{"compound": "GaHg2KSe4", "space_group": "I-4, #82", "method": "PBEsol", "average volume per atom [Å³ per atom]": 29.9}
{"compound": "NiBaF6", "space_group": "R-3m, #166", "system": "uniaxial strain ε = -1% along [1-100]", "method": "r²SCAN", "total (electronic + ionic) dielectric constant": 7.7}